Simulation summary

At the r2SCAN level, (B, Y) co-doped layered hexagonal AlN with 16.7% B and 16.7% Y on the cation sites, layers held flat (zero stress, one Al32B8Y8N48 special quasirandom structure (SQS)) (remark: not checked against measurements) shows a cell parameter a of 3.367 angstrom and a c lattice parameter of 4.539 angstrom.
According to LDA, oxygen-deficient Mg-doped rutile TiO2 (2 Ti-site Mg and 2 O vacancies in 8 f.u.) (lowest-energy configuration found, relaxed to zero stress, space group P1, parent rutile axes with a ≤ b) (remark: not checked against measurements; the rutile cell is probably only metastable) has a lattice parameter along the a axis of 4.519 angstrom, a b of 4.604 angstrom, a unit cell parameter c of 3.015 angstrom, a cell volume divided by the number of formula units of 31.34 Å^3 and a maximum deviation of the cell angles from 90° of 1.3 deg.
At the LDA level, Zn and Zr co-doped wurtzite AlN (8.33% and 8.33% of cation sites, respectively) ((0001) layer biaxially strained by -2%, one Al40Zn4Zr4N48 quasirandom cell, no configurational averaging) (remark: not checked against measurements) shows a cell parameter a of 3.084 angstrom and a c lattice parameter of 5.049 angstrom.
At the PBEsol level, Zn and Ti co-doped wurtzite AlN (8.33% and 8.33% of cation sites, respectively) ((0001) layer biaxially strained by 0%, one Al40Zn4Ti4N48 quasirandom cell, no configurational averaging) (remark: not checked against measurements) shows a cell parameter a of 3.145 angstrom and a c lattice parameter of 4.993 angstrom.